First-principles data

Within rev-vdW-DF2, the reaction Hf(cyclo[CCHCHCHCH])(Cp)* → Hf(cyclo[CCHCHCHCH])* + (Cp)* on Hf/N-terminated HfN(100) (remark: DFT didn't follow the whole path) is found to have a Hf-C distance in the transition state (breaking bond) of 3.90 Å, a magnitude of the transition state's imaginary frequency (rigid slab) of 84 cm-1, a net Bader charge on the adsorbate in the transition state of -0.94 e and a zero-point correction to the forward barrier of -0.01 eV.